Computed values

Q: What does r2SCAN+rVV10 give for the (110) surface of Zr3HgO (Pm-3m)?
A: The surface energy γ is 1.9 J/m2.